First-principles data

Formula	Symmetry	System	Theory	Remark	Result	lab value
fluorinated α-Al2O3(0001) with 15.3 F/nm²	-	reaction Al* + 3 F* + 2 PMe3(g) → Al vacancy + AlF3(PMe3)2(g) at a top Al atom (originally bonded to 3 O and 3 F), lateral cell area of 1.37 nm²	rev-vdW-DF2//r2SCAN+rVV10	not checked against measurements	overall energy of reaction per atom etched 1.94 eV	-
BHBr2* on Mo(111)	-	-	rev-vdW-DF2	this method missed its lab check on binding energies	ΔG_ads (harmonic approximation, 200 °C, 10 Pa) -1.64 eV; ΔG_ads (harmonic approximation, 300 °C, 10 Pa) -1.38 eV; ΔG_ads (harmonic approximation, 400 °C, 10 Pa) -1.13 eV	-
atomic H adsorbed on Ru(0001) precovered with 1.9 dmbd per nm²	-	1.59 nm² cell, dmbd: 2,3-dimethylbutadiene	rev-vdW-DF2	-	net Bader charge of the adsorbate -0.28 e; change in surface work function after adsorption 0.07 eV; harmonic ν_max of the adsorbate 1097 cm⁻¹	-
β-Si3N4(0001) (6.0 NH2/nm², 6.0 NH/nm²)	-	surface N atom (bonded to 2 Si, and to Al of the adsorbate; 1.5 Å below the adsorbate-free surface's top heavy atom) beside the adsorbed product of the step N-H* + AlMe2Cl → N-AlMeCl* + CH4, areal coverage of 0.67 per square nanometer	r2SCAN ΔSCF on r2SCAN+rVV10 geometries	its lab check passed, but had no case like this; the product may have lower forms	nitrogen 1s ionisation energy referred to the adsorbate-free surface's vacuum level after calibration against a single measured line 399.96 eV; N 1s core-level shift with respect to the substrate line -0.46 eV; N 1s initial-state shift vs. the substrate line -0.53 eV; relaxation contribution to the N 1s chemical shift with respect to the substrate peak 0.07 eV	-
N on O's site in amorphous In-Ga-Zn oxide (In:Ga:Zn = 2:2:1)	-	at an O site originally bonded to Ga at 1.85 Å, Ga at 1.86 Å, In at 2.25 Å, Fermi level at the conduction band minimum, against ½N2 and ½O2	HISS	a learned potential made the glass; not checked against measurements, and a related check on crystals missed; one site in one model	defect formation energy, q = +1 6.50 eV; defect formation energy, q = -1 3.82 eV	-
bare (100)-oriented silicon surface with asymmetric dimers in a primitive (2×2) pattern	-	O atom (bonded to N) of intact adsorbed N2O, areal coverage of 0.85 per square nanometer	r2SCAN+rVV10	at best metastable, as a reacted form is lower	bond distance R(O–N) 1.22 angstrom; height relative to the topmost heavy atom of the surface before adsorption 2.3 angstrom	-
gas-phase dissociative ionization e⁻ + Ni(EtCp)(OH) → Ni(EtCp)⁺ + OH + 2 e⁻	-	-	B2GP-PLYP-D3(BJ)//ωB97X-D3(BJ)	not checked against measurements; a ground state's spin is unsure	thermochemical threshold Eth(0 K) 10.75 eV	-
gaseous Co(CO)(NO)(PH3)	-	name: carbonyl(nitrosyl)(phosphine)cobalt	CCSD(T)//ωB97X-D3(BJ)	not checked against measurements; not a one-electron transition, so may not be a spectrum's first strong band	ionisation energy (vertical) 7.21 eV	-
Rh6/Cu(111)	-	lowest-energy non-flat-lying structure	r2SCAN+rVV10	-	closest Rh···Rh contact within the cluster 2.51 angstrom; distance to the nearest surface Cu atom 2.45 angstrom; Σq_Bader over the cluster atoms -0.48 e; μ_spin(cluster), Hirshfeld 7.2 μB; cluster–support adhesion energy, E_adh (gas-phase cluster fixed in the adsorbed geometry as reference, positive for binding) 11.35 eV	-
N on O's site in amorphous InGaZnO4 of low density (5.24 g/cm³)	-	charge 0, with N bonded to Zn at 1.89 Å, Zn at 1.91 Å, In at 2.10 Å	r²SCAN	a learned potential made the glass	net atomic charge of that N from Bader analysis -1.06 e	-
aqueous cleavage of the Hf-O bond of HfF3-OSi(OH)3 (a cluster model of a silicate of Hf) by water	-	3 extra explicit H2O, pure water, hydrolysis reaction	ωB97M-V/SMD//B3LYP-D4	this method missed its lab check; the change with temperature is unreliable; rough, as its top isn't a saddle; the metal has fewer neighbors than in many solids, so may react far more easily than its film; the metal may hold too few waters; ωB97M-V's barriers on metals are below measured ones; forms with a further bridge, which can be much lower, were left out	Gibbs free energy barrier at 80 °C (largest rise from the reactants or any preceding minimum) 69.3 kJ/mol; log10 k (Eyring, per bond, k in s⁻¹, 80 °C, pure water) 2.6; Gibbs free energy barrier at 160 °C (largest rise from the reactants or any preceding minimum) 69.6 kJ/mol; log10 k (Eyring, per bond, k in s⁻¹, 160 °C, pure water) 4.6	-
tetragonal zinc fluoride	-	-	optB88-vdW//rev-vdW-DF2	not checked against measurements	formation energy from the elements -2.48 eV atom⁻¹	formation enthalpy -764.4 kJ/mol (298 K, fluorine bomb calorimetry)
the reaction CH3CH2CH2* → CH3CH2CH* + H* on Al/Sc-terminated Al3Sc(111)	-	-	optB88-vdW//rev-vdW-DF2	not checked against measurements	reaction energy with each species adsorbed separately -0.37 eV	-
amorphous InGaZnO_x (In/Ga/Zn molar ratio 1/1/2)	-	Ga atom (neighbours O at 1.82, 1.82, 1.83 and 1.90 Å; nearest metal In at 2.90 Å), quenched structure 4, no defects	r²SCAN	not checked against measurements; a learned potential made the glass	initial-state ΔBE(Ga 1s) vs. the Ga mean in the defect-free film -0.36 eV	-
α-cristobalite SiO2(101) with 4.9 single silanols per nm²	-	C atom (in C2H6AlO; bonded to 2 H, C and Al) of the adsorbed product of the step O-AlEt2* + H2O → O-AlEt(OH)* + C2H6 (earlier: AlEt3 monomer binds at O-H and loses Et as C2H6), coverage 0.61 per nm²	PBEsol ΔSCF on r2SCAN+rVV10 geometries	not checked against measurements; the product may have lower forms	C 1s BE shift from C bound to 2 H, C and Al in gas-phase TEAl -0.29 eV	-
clean (110) surface of RuAl	-	C atom (bonded to 2 C and 2 Co) of intact adsorbed dicobalt hexacarbonyl tert-butylacetylene, areal coverage of 1.00 per square nanometer	PBEsol ΔSCF on r2SCAN+rVV10 geometries	not checked against measurements; at best metastable, as a reacted form is lower	core-level C 1s binding-energy shift (relative to C bonded to 2 C and 2 Co in gaseous CCTBA, after adding the adsorbate-free surface's work function) -1.82 eV	-
gaseous Ir(NMe2)2	-	name: bis(dimethylamido)iridium	ωB97M-V//ωB97X-D3(BJ)	not checked against measurements	vertical electron affinity (VEA) 0.94 eV; AEA 1.04 eV; vertical photodetachment energy of the anion 1.01 eV	-
[HfCl(OH)4(H2O)]⁻(aq)	-	singlet with an octahedral ligand arrangement	ωB97M-V/SMD//B3LYP-D4 with no outer waters	-	HOMO eigenvalue -9.666 eV; LUMO eigenvalue (state may have diffuse character) 0.698 eV; implicit solvation energy -323.0 kJ/mol; dipole moment about the center of mass 8.27 D	-
AlIr	No. 221	unsupported 1.05-nm-thick nanosheet with (100) faces, made, 7 atomic layers, Al-terminated on both sides, T = 300 K, transport along [011]	r²SCAN	not checked against measurements; magnetic here, unlike the bulk, perhaps spuriously	width-normalised Sharvin conductance GSh/W 5.46 G₀/nm; ballistic conductance per unit area 0.404 ×10¹⁵ S/m²; bulk-normalized ballistic conductance per area 1.32; electrical conductivity normalized to the bulk value for the same constant relaxation time 1.15; ratio of majority-spin to total ballistic conductance 74 %	-
neutral P atom interacting with a neutral Cs atom in vacuum	-	lowest-lying electronic state obtained	scalar-relativistic r2SCAN	-	HOMO level at 0.6 Å separation -3.12 eV; HOMO level at 0.7 Å separation -4.10 eV; HOMO level at 0.8 Å separation -4.17 eV; HOMO level at 0.9 Å separation -4.15 eV; HOMO level at 1 Å separation -3.13 eV; HOMO level at 1.1 Å separation -4.17 eV	-
amorphous In-Zn oxide (In:Zn = 1:1)	-	O atom (neighbours Zn at 1.98 Å (which has 4 O), In at 2.18 Å (6 O), In at 2.19 Å (5 O), Zn at 2.29 Å (4 O); 2.3 Å from the defect) at interstitial H (charge 0; as H on metal; nearest metals Zn at 1.7 Å, Zn at 1.8 Å, In at 3.0 Å, In at 3.1 Å and Zn at 3.2 Å)	r²SCAN	a learned potential made the glass; the structure isn't a minimum in HSE06; this form is never the stable one in HSE06	¹⁷O isotropic hfcc -29.4 MHz; ¹⁷O hyperfine tensor eigenvalue closest to zero -6.9 MHz; ¹⁷O hyperfine principal value (intermediate in magnitude) -6.9 MHz; principal value of A(¹⁷O) with the largest magnitude -74.5 MHz	-
wurtzite gallium nitride	-	F–Mg defect pair (F_i–Mg_Ga), ground-state structure at each charge state q	r²SCAN	not checked against measurements	min eig(Pij), elastic dipole tensor, q = -1, EF − E_VBM = 0 (positive for expansion) 11.6 eV; intermediate principal value of the elastic dipole tensor (positive = expansive) for charge state -1, Fermi level at the VBM 14.1 eV; P_max(q = -1, EF = E_VBM), largest eigenvalue of the elastic dipole tensor (positive = expansion) 19.0 eV	-
pseudomorphic Rh on Cu(111)	-	-	PBEsol	the same calculation in r2SCAN+rVV10 missed its lab check on wetting	energy change per atom on transferring metal from its unstrained bulk to monolayer 1 (negative when it wets) 0.40 eV; layer 2 addition energy per atom, relative to the equilibrium bulk metal 0.29 eV; layer 3 addition energy per atom, relative to the equilibrium bulk metal 0.27 eV; surface energy change Δγ at 1 ML, with the film metal referenced to its bulk 1.16 J/m^2; monolayer binding energy per adatom, relative to atoms in vacuum, for the first ML (> 0 if bound) 6.28 eV; energy per film atom to move the first monolayer from on top of the substrate to just below its top layer -0.05 eV	-
amorphous In2O3	-	In atom (bonded to 6 O at 2.06 to 2.38 Å), defect-free, quenched sample 3	HSE06 on r2SCAN geometries	such values missed their lab check, which had only other elements; a learned potential made the glass	C_Q(¹¹⁵In) 286 MHz	-
dinickel silicide	No. 62	freestanding [001]-oriented nanowire, 0.64 nm in diameter,, periodic Ni14Si7 cell of 21 atoms, current parallel to the wire, at 300 K	RPBE on rescaled r2SCAN geometries	not checked against measurements; very sensitive to the Fermi level	ballistic conductance Gb 2.08 G₀; ballistic conductance per unit area 0.486 ×10¹⁵ S/m²; bulk-normalized ballistic conductance per area 0.824; electrical conductivity normalized to the bulk value for the same constant relaxation time 0.513	-
P21/c-phase HfO2 with 12.5% of cation sites Y, 6.25% of cation sites Si and 3.12% of O sites vacant to compensate charge	-	fully relaxed, single Hf26Y4Si2O62 SQS	LDA	not checked against measurements; the polar phase is strongly distorted	total energy difference with respect to the polar Pca2_1 polymorph -16.8 meV per formula unit	-
free-standing (01-11) film of 2 cation layers cut from hexagonal (P-3m1) La2O3	-	indices in the a, b, c = 3.9, 3.9, 6.1 Å setting, adsorbate-free	r2SCAN+rVV10	this method missed its lab check	Δd_1,2/d_bulk (cation layers counted from the surface, average of both surfaces) -2.4 %	-
amorphous In-Ga-Zn oxide (In:Ga:Zn = 1:1:4)	-	O atom (neighbours Ga at 1.86 Å (which has 4 O), Zn at 1.90 Å (4 O), Zn at 1.96 Å (4 O), Zn at 2.09 Å (5 O)), defect-free, quenched sample 1, 1 eV broadening, energy scale calibrated to ZnO's measured peak	LAK with a full core hole on r2SCAN geometries	such values missed their lab check; a learned potential made the glass	O K-edge absorption onset at a cross section of 0.25 Mb 532.94 eV; centroid energy of the O K-edge absorption spectrum between 528 and 548 eV 538.81 eV; O K-edge NEXAFS peak position (1st of 2) 536.4 eV; E_peak (O K-edge XAS, 2nd of 2 peaks) 538.1 eV	-
monoclinic HfO2 (-111) surface after fluorination (18.3 × 10¹⁴ F atoms/cm²)	-	surface Hf atom (bonded to 4 F and 4 O; 2.2 Å below the adsorbate-free surface's top heavy atom) beside intact adsorbed RuO4, areal coverage of 0.76 per square nanometer	PBEsol ΔSCF on r2SCAN+rVV10 geometries	its lab check passed, but had no case like this; the surface is metastable, as it has a lower form; a bond of the surface opens; less sure for a transition metal in a compound	Hf 4f7/2 core-level shift with respect to the substrate line 0.97 eV	-
clean m-ZrO2(-111)	-	Si atom (in C3H9Si; bonded to 3 C, and to O of the surface) of reacted SiHMe3 (split into C3H9Si (on O) and H (on Zr)), areal coverage of 0.75 per square nanometer	r2SCAN ΔSCF on r2SCAN+rVV10 geometries	not checked against measurements; other products may be lower	core-level Si 2p3/2 binding-energy shift (relative to Si bonded to H and 3 C in gaseous SiHMe3) 0.02 eV; initial-state part of the Si 2p3/2 shift (relative to Si bonded to H and 3 C in gaseous SiHMe3) 1.15 eV; final-state (screening) part of the Si 2p3/2 shift (relative to Si bonded to H and 3 C in gaseous SiHMe3) -1.13 eV	-
Ir(111)-(2×2) with 0.25 ML of O in fcc sites	-	surface Ir atom (bonded to 9 Ir, and to Cl of the adsorbate; 1.2 Å below the adsorbate-free surface's top heavy atom; one of 2 alike) beside intact adsorbed ZrCl4, areal coverage of 0.98 per square nanometer	r2SCAN ΔSCF on r2SCAN+rVV10 geometries	its lab check passed, but had no case like this	Ir 4f7/2 binding energy (referenced to the Fermi level, calibrated to one measured line) 60.46 eV; Ir 4f7/2 core-level shift with respect to the substrate line -0.34 eV; Ir 4f7/2 initial-state shift vs. the substrate line -0.39 eV; relaxation contribution to the Ir 4f7/2 chemical shift with respect to the substrate peak 0.05 eV	-
CsCl-type AgSc	-	-	RPBE	not checked against measurements	Fermi surface area (both spin channels included) 28.5 Å⁻²; ⟨vF⟩ 4.98 ×10⁵ m/s; density of states at the Fermi level 0.787 states/(eV atom)	-